{"compound": "Au", "space_group": "Fm-3m", "system": "Mo on Au's site next to a vacancy of Au, in the lowest form on its migration path", "method": "r²SCAN", "local moment of the impurity atom [Bohr magnetons]": 2.5, "defect-induced magnetic moment change ΔM [Bohr magnetons]": 3.8}
{"compound": "Al", "space_group": "Fm-3m", "system": "solute Si on the (111) surface, unreconstructed, with the B step (close-packed, with a triangular microfacet), on the vicinal (332) surface with terraces 13.1 Å wide, one Si per 8.5 Å of step, with Si in place of a top-layer Al atom in the terrace's middle", "method": "PBEsol", "remark": "converged only to about 0.04 eV", "ΔΦ relative to the clean surface [eV]": 0.01}
{"compound": "ZrHF3* + H* → ZrF3* + H2* step on Al-terminated ZrAl3(110) with the D0₂₃ structure", "method": "r2SCAN+rVV10//rev-vdW-DF2", "remark": "this method puts whole depositions too far uphill", "reaction energy E_rxn, non-interacting separate adsorbates [eV]": 1.17}
{"compound": "chlorinated α-Al2O3(0001), with 5.1 terminal Cl and 5.1 bridging OH per nm²", "system": "band of the bend of OH bonded to three Al (mixed with the antisymmetric Al-O stretch of OH bonded to three Al; the lower in wavenumber of 2 such; 7 modes per cell), A_cell = 1.4 nm²", "method": "PBEsol", "remark": "not checked against measurements; less sure, as it couples to atoms that were held", "infrared band strength per cell for out-of-plane polarisation [km/mol]": 260}
{"compound": "monoclinic ZrO2", "system": "Zn_Zr, charge -1, spin 1/2, about C1 symmetry, nucleus: O with 3 Zr at 2.07 to 2.18 Å, 2.39 Å from the atom with the most spin", "method": "DD-PBE0 on HSE06 geometries", "remark": "this charge is never the stable one", "¹⁷O isotropic hyperfine coupling constant [MHz]": -29.6, "anisotropic ¹⁷O hyperfine coupling constant b (A∥ = a + 2b) [MHz]": -28.9, "C_Q(¹⁷O) [MHz]": -2.38, "net unpaired spin inside the atomic Voronoi polyhedron [electrons]": 0.173}
{"compound": "pristine (001) facet of C54-type TiSi2", "system": "C atom (bonded to 3 H and N; one of 4 alike) of intact adsorbed Hf(NEtMe)4, at a coverage of 0.64/nm²", "method": "r2SCAN ΔSCF on r2SCAN+rVV10 geometries", "remark": "its lab check passed, but had no case like this; the thin slab distorts; the surface is metastable, as it has a lower form", "C 1s core-level binding energy (CLBE, Fermi-level reference, aligned to one measured peak) [eV]": 285.60}
{"compound": "loss of one H atom from adsorbed CHCHCHCHCHCH to the Rh(100) surface, leaving CHCHCHCCHCH* and H*", "method": "harmonic transition-state theory on RPBE//rev-vdW-DF2", "base-10 logarithm of the forward reaction rate constant in s⁻¹ at 200 °C": 7.7, "base-10 logarithm of the forward reaction rate constant in s⁻¹ at 300 °C": 8.7, "base-10 logarithm of the forward reaction rate constant in s⁻¹ at 400 °C": 9.4, "log10 of the site-normalized backward rate constant in s⁻¹ at unit coverages, 300 °C": 7.5}
{"compound": "Co diffusion along the (21-31) twin boundary in hcp Ru", "method": "RPBE", "remark": "the same calculation in r2SCAN missed its lab check", "activation energy for migration of the Co–vacancy pair on Ru sites along [-12-1-3] [eV]": 1.36, "migration barrier of the pair of substitutional Co and a vacancy on Ru sites (in the plane, perpendicular to [-12-1-3]) [eV]": 1.92, "Co interstitial/interstitialcy migration energy, [-12-1-3] direction [eV]": 1.33, "migration barrier of the Co interstitial or interstitialcy (in the plane, perpendicular to [-12-1-3]) [eV]": 1.86}